HSE06 on r²SCAN geometries predicts that an O atom (bonded to 1 In, 1 Ga and 2 Zn; 2.01 Å from the defect) at interstitial H (charge +1; as a hydroxyl; nearest metals Zn at 2.4 Å, Zn at 2.5 Å, In at 2.6 Å, Ga at 2.6 Å and In at 2.7 Å) in amorphous phase of In-Ga-Zn-O with 1:3:2 cation stoichiometry (remark: such values missed their lab check; a learned potential made the glass) has an oxygen-17 quadrupolar coupling C_Q of 2.71 MHz.
r2SCAN gives an O atom (bonded to 1 In and 2 Zn; to 1 In and 3 Zn without the defect; 2.11 Å from the defect) at an O vacancy (charge +2; the missing O was bonded to 1 In, 1 Ga and 2 Zn; nearest metals In at 2.2 Å, Ga at 2.4 Å, Zn at 2.4 Å, Zn at 2.5 Å and In at 3.6 Å) in amorphous InGaZnO4 (cooled at 270 K/ps) (remark: such values missed their lab check; a learned potential made the glass) an oxygen-17 quadrupolar coupling C_Q of 5.00 MHz and an EFG asymmetry parameter η of 0.46.
r²SCAN with semicore states predicts that an O atom (bonded to 4 In at 2.17 to 2.28 Å) in amorphous phase of In-Ga-Zn-O with 10:1:1 cation stoichiometry (defect-free, quenched sample 1) (remark: such values missed their lab check; a learned potential made the glass) has an oxygen-17 quadrupolar coupling C_Q of -1.34 MHz.
HSE06 on r²SCAN geometries gives an O atom (bonded to 1 In and 2 Ga; 2.80 Å from the defect) at interstitial H (charge -1; as H on metal; nearest metals Zn at 1.8 Å, In at 1.8 Å, Ga at 2.5 Å, Ga at 3.1 Å and In at 3.2 Å) in amorphous phase of In-Ga-Zn-O with 2:2:1 cation stoichiometry (remark: such values missed their lab check; a learned potential made the glass; usually not the lowest form at this charge) an oxygen-17 quadrupolar coupling C_Q of 5.91 MHz.
LAK on r²SCAN geometries gives an O atom (bonded to 1 In, 1 Ga and 1 Zn; 2.77 Å from the defect) at interstitial H (charge +1; as a hydroxyl; nearest metals In at 2.5 Å, Zn at 2.5 Å, Zn at 2.5 Å, Ga at 2.7 Å and Ga at 3.0 Å) in amorphous In-Ga-Zn oxide (In:Ga:Zn = 3:1:2) (remark: such values missed their lab check; a learned potential made the glass) an oxygen-17 quadrupolar coupling C_Q of 6.04 MHz.
r2SCAN predicts that an O atom (bonded to 1 In and 2 Ga; 2.60 Å from the defect) at interstitial H (charge -1; as a hydroxyl; nearest metals Ga at 2.4 Å, In at 2.6 Å, In at 2.7 Å, Ga at 2.8 Å and Ga at 2.9 Å) in non-crystalline In-Ga oxide of metal composition In:Ga = 1:1 (remark: such values missed their lab check; a learned potential made the glass; the structure isn't a minimum in HSE06; metals trap two of the electrons, and in HSE06 such forms are almost never as stable as charge +1; includes a lasting rearrangement of the glass) has an oxygen-17 quadrupolar coupling C_Q of 6.18 MHz and an EFG asymmetry parameter η of 0.37.
HSE06 on r²SCAN geometries predicts that an O atom (bonded to 1 In, 1 Ga and 1 Zn at 1.77 to 2.06 Å) in amorphous phase of In-Ga-Zn-O with 1:2:1 cation stoichiometry (defect-free, quenched sample 4) (remark: such values missed their lab check; a learned potential made the glass) has an oxygen-17 quadrupolar coupling C_Q of 4.54 MHz.
r2SCAN gives an O atom (bonded to 1 In, 1 Ga and 1 Zn; to 2 In, 1 Ga and 1 Zn without the defect; 2.63 Å from the defect) at an O vacancy holding one H (charge -1; as H on metal; the missing O was bonded to 2 In, 1 Ga and 1 Zn; nearest metals In at 2.1 Å, Zn at 2.1 Å, Ga at 2.1 Å, In at 2.2 Å and Zn at 3.3 Å) in amorphous phase of In-Ga-Zn-O with 2:1:3 cation stoichiometry (remark: such values missed their lab check; a learned potential made the glass; metals trap two of the electrons, and in HSE06 such forms are almost never as stable as charge +1; includes a lasting rearrangement of the glass; the sign means little, as η is near 1) an oxygen-17 quadrupolar coupling C_Q of 2.87 MHz and an EFG asymmetry parameter η of 0.95.
HSE06 on r²SCAN geometries gives an O atom (bonded to 1 In and 2 Ga; 3.78 Å from the defect) at interstitial H (charge +1; as a hydroxyl; nearest metals In at 2.6 Å, Ga at 2.6 Å, In at 2.8 Å, In at 3.1 Å and In at 3.1 Å) in amorphous phase of In-Ga-Zn-O with 3:2:1 cation stoichiometry (remark: such values missed their lab check; a learned potential made the glass; includes a lasting rearrangement of the glass; the sign means little, as η is near 1) an oxygen-17 quadrupolar coupling C_Q of -4.61 MHz.
HSE06 on r²SCAN geometries predicts that an O atom (bonded to 2 In and 1 Ga; 3.39 Å from the defect) at an O vacancy holding two H (charge +2; as one H on metal and a hydroxyl; the missing O was bonded to 3 In; nearest metals In at 2.1 Å, In at 2.5 Å, Zn at 2.8 Å, In at 2.9 Å and Zn at 3.4 Å) in amorphous phase of In-Ga-Zn-O with 4:2:3 cation stoichiometry (remark: such values missed their lab check; a learned potential made the glass) has an oxygen-17 quadrupolar coupling C_Q of 3.85 MHz.
LAK on r²SCAN geometries gives an O atom (bonded to 2 Ga and 1 Zn at 1.82 to 2.05 Å) in non-crystalline Ga-Zn oxide of metal composition Ga:Zn = 1:2 (defect-free, quenched sample 2) (remark: such values missed their lab check; a learned potential made the glass; the sign means little, as η is near 1) an oxygen-17 quadrupolar coupling C_Q of 4.71 MHz.
LAK on r²SCAN geometries gives an O atom (bonded to 4 In; 3.39 Å from the defect) at interstitial H (charge +1; as a hydroxyl; nearest metals Zn at 2.4 Å, In at 2.7 Å, Ga at 2.8 Å, In at 2.8 Å and Zn at 3.0 Å) in amorphous phase of In-Ga-Zn-O with 5:1:3 cation stoichiometry (remark: such values missed their lab check; a learned potential made the glass; the sign means little, as η is near 1) an oxygen-17 quadrupolar coupling C_Q of -2.44 MHz.
LAK on r²SCAN geometries predicts that an O atom (bonded to 1 In and 3 Zn; 2.88 Å from the defect) at an O vacancy holding two H (charge 0; as two H on metals; the missing O was bonded to 1 In and 3 Zn; nearest metals Zn at 2.0 Å, Zn at 2.1 Å, In at 2.4 Å, Zn at 2.6 Å and Zn at 2.6 Å) in non-crystalline In-Zn oxide of metal composition In:Zn = 1:5 (remark: such values missed their lab check; a learned potential made the glass) has an oxygen-17 quadrupolar coupling C_Q of -3.44 MHz.
HSE06 on r²SCAN geometries predicts that an O atom (bonded to 2 In, 1 Ga and 1 Zn; 3.47 Å from the defect) at interstitial H (charge -1; as a hydroxyl; nearest metals Ga at 2.3 Å, In at 2.4 Å, In at 2.6 Å, Zn at 2.7 Å and In at 2.9 Å) in amorphous phase of In-Ga-Zn-O with 2:1:2 cation stoichiometry (remark: such values missed their lab check; a learned potential made the glass; metals trap two of the electrons, and in HSE06 such forms are almost never as stable as charge +1) has an oxygen-17 quadrupolar coupling C_Q of -3.01 MHz.
LAK on r²SCAN geometries gives an O atom (bonded to 4 In; 3.38 Å from the defect) at an O vacancy holding two H (charge +2; as one H on metal and a hydroxyl; the missing O was bonded to 3 In and 1 Zn; nearest metals Zn at 1.9 Å, In at 2.2 Å, In at 2.2 Å, In at 2.7 Å and Zn at 3.3 Å) in non-crystalline In-Zn oxide of metal composition In:Zn = 1:1 (remark: such values missed their lab check; a learned potential made the glass; the structure isn't a minimum in HSE06) an oxygen-17 quadrupolar coupling C_Q of -0.70 MHz.
LAK on r²SCAN geometries gives an O atom (bonded to 1 In and 3 Ga; 3.10 Å from the defect) at interstitial H (charge +1; as a hydroxyl; nearest metals In at 2.8 Å, Ga at 2.9 Å, In at 2.9 Å, In at 3.1 Å and In at 3.1 Å) in amorphous In-Ga oxide (In:Ga = 3:1) (remark: such values missed their lab check; a learned potential made the glass; includes a lasting rearrangement of the glass) an oxygen-17 quadrupolar coupling C_Q of 4.14 MHz.